First-principles data

Tersoff (force field) run on GeSi5 (I-4m2), -1.5% biaxial strain in the (110) plane, other dimensions held (remark: without LO-TO splitting) finished: maximum zone-center phonon frequency (no LO-TO splitting) = 548 cm^-1
DFT-PBEsol run on ordered TiS1.5Se0.5, isolated sheet, on the lattice of Mo2S3Se (remark: doubtful) finished: density of states N(E) averaged over approximately E_F ± 0.2 eV = 0.291 states/eV per atom
DFT-PBEsol run on HfWO5 (Pm), +2% biaxial strain in the (001) plane finished: lattice parameter along the a axis = 3.952 Å, cell parameter along the b axis = 3.871 Å, unit-cell edge length c = 6.535 Å, density ρ = 7.469 g/cm³, mean distance to the closest neighbouring atom = 1.901 Å, shortest O–neighbor distance in the first coordination shell = 1.796 Å
PET-OMat-S (machine-learned potential) run on ordered In0.4Ga0.6P (R3m), -1.5% biaxial strain in the (0001) plane finished: mean atomic volume = 22.6 Å³ per atom